{"formula": "russellite bismuth tungstate(120)", "xc": "DFT (r2SCAN)", "remark": "perhaps lowered by a distortion", "surface energy [J/m²]": 0.68}
{"formula": "PdSbO4", "sg": "I4_1md, tetragonal", "xc": "DFT (r2SCAN)", "magnetic moment [μB per atom]": 0.17}